optB88-vdW predicts that a 2D sheet of HfSnS$_{2}$Se$_{2}$ (#6) (1-layer) has a ΔH$_{f}$ of -0.88 eV per atom.
PW91 predicts that Sc3GaO6 (R-3) (remark: doubtful: it includes the strain energy of another functional's geometry) has a ΔH$_{f}$ of -3.07 eV per atom.
LDA gives spinel ZnIn$_{2}$O$_{4}$ (#227) a ΔH$_{f}$ of -1.79 eV per atom.
PBE+D3 gives CuPt-ordered In$_{0.5}$Al$_{0.5}$P (#160) (remark: doubtful: it includes the strain energy of another functional's geometry) a ΔH$_{f}$ of -0.41 eV per atom.